Calculated properties

At the HSE06 hybrid DFT level, a C dangling bond (backed by three Si, a C adatom on the hollow site) near the interface of SiO2 on the polar faces of 4H-SiC (model 4) (0.4 Å into the amorphous SiO2 from interface 1, the Si face, (0001), of 4H-SiC against SiO2) (remark: one site in one model; shallow levels aren't counted) shows a favored charge state with the Fermi energy at the 4H-SiC VBM of 1 e and an equilibrium defect charge with EF aligned to the bottom of the conduction band of 4H-SiC of -1 e.